Simulation summary

formula, space group, system, theory, result
B2O9S2, C2, (0 0 1) face, band alignment in G0W0 (on r2SCAN's bands), ionisation energy by G0W0 12.05 eV; electron affinity by G0W0 at the most stable face 1.02 eV
ordered ZnTe0.25Se0.75, I-42m, "(1 1 0) face, against: ZnTe", band alignment in G0W0 (on r2SCAN's bands), ionisation energy by G0W0 6.64 eV; electron affinity by G0W0 4.11 eV; barrier for electrons from ZnTe by G0W0 -0.56 eV; barrier for holes from ZnTe by G0W0 0.46 eV; limiting barrier from ZnTe by G0W0 -0.56 eV
Li3O4V, Pmn21, (0 1 0) face, band alignment in G0W0 (on r2SCAN's bands), ionisation energy by G0W0 8.11 eV; electron affinity by G0W0 1.12 eV
Si4TeSe3, Pmn21, (001) surface, band alignment in G0W0 (on r2SCAN's bands), ionisation energy by G0W0 4.75 eV; electron affinity by G0W0 at the most stable face 4.49 eV